Computed values

Within r2SCAN with semicore states, an O atom (bonded to 1 In, 1 Ga and 2 Zn at 1.87 to 2.38 Å) in a-In–Ga–Zn–O with cation ratio In:Ga:Zn = 3:1:2 (pristine structure from quench run 7) (remark: such values missed their lab check; a learned potential made the glass) is found to have a ¹⁷O quadrupole coupling constant (C_Q) of 2.09 MHz.

Within LAK on r2SCAN geometries, an O atom (bonded to 1 Ga and 2 Zn; 2.75 Å from the defect) at an O vacancy (charge 0; the missing O was bonded to 2 Ga and 1 Zn; nearest metals Ga at 1.5 Å, Ga at 1.6 Å, Zn at 2.0 Å, Zn at 2.7 Å and Zn at 3.6 Å) in amorphous Ga-Zn oxide (Ga:Zn = 1:2) (remark: such values missed their lab check; a learned potential made the glass) is found to have a ¹⁷O quadrupole coupling constant (C_Q) of 4.57 MHz.

Within HSE06-D3//r2SCAN+rVV10, H2S adsorbed on hydroxylated α-Al2O3(0001), with 5.1 terminal OH and 5.1 bridging OH per nm² (coverage 0.73 per nm², intact) (remark: not checked against measurements) is found to have an adsorbate binding energy Eb (more negative = stronger binding) of -0.53 eV.

Within optB88-vdW//rev-vdW-DF2, the reaction Ru(dmbd)(CO)* → Ru(CO)* + dmbd* on Ru/Si-terminated CsCl-type RuSi(110) (dmbd: 2,3-dimethylbutadiene) (remark: the same calculation in rev-vdW-DF2 missed its lab check) is found to have an energy barrier for the surface reaction from the adsorbed initial state of 1.79 eV.

Within r2SCAN with a full core hole, an O atom (neighbours Zn at 1.93 Å (which has 4 O), Zn at 1.94 Å (4 O), Zn at 1.96 Å (4 O), In at 2.09 Å (5 O); 2.98 Å from the defect) at an O vacancy (charge +2; the missing O was bonded to 2 In and 2 Zn; nearest metals Zn at 2.2 Å, Zn at 2.7 Å, In at 2.9 Å, Ga at 3.1 Å and Ga at 3.1 Å) in a-In–Ga–Zn–O with cation ratio In:Ga:Zn = 3:1:1 (1 eV smearing, energy calibration from the experimental ZnO peak position) (remark: such values missed their lab check; a learned potential made the glass) is found to have an onset energy of the oxygen K-edge NEXAFS spectrum at the 0.25 Mb level of 532.15 eV, a normalized first moment of the O K-edge XAS spectrum over 528–548 eV of 538.76 eV, a photon energy of the 1st of 3 absorption maxima at the oxygen K edge of 533.4 eV, an O K-edge NEXAFS peak energy (2nd peak out of 3) of 535.6 eV and an O K-edge XANES peak position (peak 3 of 3) of 542.0 eV.

An O atom (bonded to 1 Ga and 2 Zn; 3.05 Å from the defect) at interstitial H (charge +1; as a hydroxyl; nearest metals Zn at 2.3 Å, Zn at 2.6 Å, Zn at 2.6 Å, Zn at 2.7 Å and Ga at 2.8 Å) in a-InGaZnO₄ was studied in LAK on r2SCAN geometries (remark: such values missed their lab check; a learned potential made the glass), where its ¹⁷O quadrupole coupling constant (C_Q) equals 4.54 MHz.

Hf1 Os1 Si1 (Ima2, no. 46) (DFT-r2SCAN optimised structure, c0 < a0 < b0) was studied in LAK + Boltzmann transport with a constant mean free path (remark: the same calculation in r2SCAN missed its lab check; so anisotropic that a polycrystal's value can lie far from the mean), where its ordinary low-field Hall coefficient RH for B ∥ a at 295 K (negative for electrons) equals 12.5 ×10⁻¹⁰ m³/C, its ordinary RH (B ∥ b, B → 0, 295 K) equals 6.52 ×10⁻¹⁰ m³/C, its initial slope dρ_H/dB of the ordinary Hall resistivity at 295 K for B ∥ c (negative if electron-like) equals -3.40 ×10⁻¹⁰ m³/C and its direction-averaged initial slope dρ_H/dB of the ordinary Hall resistivity at 295 K (negative if electron-like) equals 5.22 ×10⁻¹⁰ m³/C.

Within HSE06 on r2SCAN geometries, an In atom (neighbours O at 2.04, 2.15, 2.16, 2.23 and 2.38 Å; nearest metal Zn at 3.08 Å; 2.85 Å from the defect) at interstitial H (charge +1; as a hydroxyl; nearest metals In at 2.5 Å, Zn at 2.5 Å, Zn at 2.5 Å, Zn at 2.7 Å and In at 2.8 Å) in a-In–Ga–Zn–O with cation ratio In:Ga:Zn = 1:1:4 (remark: such values missed their lab check, which had only other elements; a learned potential made the glass; includes a lasting rearrangement of the glass) is found to have a C_Q(¹¹⁵In) of 379 MHz and a quadrupole asymmetry parameter η of 0.47.

The reaction Ru(tmm)(CO)3 → Ru(CO)3* + tmm* (Ru(tmm)(CO)3 = tricarbonyl(trimethylenemethane)ruthenium) at a full inhibitor layer of 2,2,6,6-tetramethyl-3,5-heptanedione (enol) (bound by Hthd → C11H19O2* + ½ H2; 1.3 per nm²) on Cu(111) (clean surface) (1.48 nm² supercell) was studied in rev-vdW-DF2//r2SCAN+rVV10 (remark: not checked against measurements; from a constrained structure, not a true saddle; the inhibitors move aside, over an unknown barrier; the top may be a constrained point on the way into the layer), where its transition-state energy referenced to the reactants at infinite separation equals 0.84 eV and its shift of the transition-state energy by the inhibitor, inhibited less uninhibited surface, each at its best site equals 0.84 eV.

Within r2SCAN+rVV10, wurtzite Al₀.₇₅Sc₀.₂₅N doped with Be on 6.25% of cation sites and charge-compensated by vacancies on 2.08% of the N sites (relaxed lattice parameters and positions (zero stress), one Al₃₃Sc₁₂Be₃N₄₇ SQS, no configurational averaging) is found to have a mean Bader charge on Al atoms of 2.49 e, a mean Bader charge on Sc atoms of 1.89 e, a mean Bader charge on Be atoms of 1.73 e and a mean Bader charge on N atoms of -2.34 e.

Within ωB97M-V//ωB97X-D3(BJ), gaseous MoCp2Br2⁻ (in loosely held pieces, anion of: dibromobis(cyclopentadienyl)molybdenum) is found to have a ground-state multiplicity of 2.

[Ce(H₂O)₈]³⁺ + H₂PO₄⁻ ⇌ [Ce(H₂PO₄)(H₂O)₇]²⁺ + H₂O in water (ligand, in any protonation state: phosphate) was studied in LC-ωPBE-D3(BJ)/SMD//B3LYP-D4 with no outer waters (remark: the same calculation in ωB97M-V/SMD missed its lab check; the method's mean absolute error on like measurements is 8.8 log units), where its log stability constant (log₁₀ K) at 25 °C equals 5.1.

Substitutional As on the O site (As_O) in rutile GeO₂ (P4₂/mnm, no. 136) was studied in DD-RSH-CAM (remark: this method missed its lab check on levels), where its emission FWHM at 300 K for hole capture in charge state -1 equals 0.66 eV.

The reaction O-H* + Hf(NMe2)4 → O-Hf(NMe2)3* + HNMe2 (Hf(NMe2)4 = tetrakis(dimethylamido)hafnium) at a full inhibitor layer of trimethoxy(phenyl)silane (bound by SiPh(OMe)3 + H* → SiC8H11O2* + CH4O; 2.1 per nm²), less one molecule per cell, on amorphous SiO2 with 4.1 OH per nm² (1.45 nm² cell, gas at 10 Pa) was studied in transition-state theory on rev-vdW-DF2//r2SCAN+rVV10 (remark: not checked against measurements; a higher saddle may lie on the way; an unconfirmed saddle; one patch of a glass that a learned potential made; the reference layer relaxed to a lower form; the slab has a lower form; with estimated vibrations), where its log10(r_net / s⁻¹) per site at 150 °C, competing reactions neglected equals 2.3, its log10(r_net / s⁻¹) per site at 250 °C, competing reactions neglected equals 1.0 and its log10(r_net / s⁻¹) per site at 350 °C, competing reactions neglected equals 0.1.

Within ωB97M-V/SMD//B3LYP-D4 with 12 explicit outer waters plus a DLPNO-CCSD(T) correction found without them, the aqueous equilibrium [WO2F2(OH)(H2O)]⁻ ⇌ [WO2F2(OH)2]²⁻ + H⁺ (remark: the same calculation in ωB97M-V/SMD missed its lab check; the method's mean absolute error on like measurements is 1.9 log units; a structure keeps a stray imaginary mode) is found to have a pKa value at 25 °C of 7.7.

An O vacancy (charge +1; the missing O was bonded to 3 Ga; nearest metals Ga at 1.8 Å, Ga at 1.9 Å, Ga at 2.9 Å, Zn at 3.7 Å and Ga at 3.7 Å) in a-GaZnO (Ga:Zn = 5:1) was studied in LAK on r2SCAN geometries (remark: not checked against measurements; a learned potential made the glass; this form is never the stable one in HSE06), where its standard deviation σ of the entire In, Ga and H hyperfine pattern in ESR equals 127.4 mT, its root-mean-square width of the entire electron spin resonance spectrum arising from indium, gallium and hydrogen hyperfine interactions (neglecting the nucleus that broadens it most) equals 12.3 mT and its spin participation ratio (as a fraction of a cell of about 170 atoms) equals 0.027.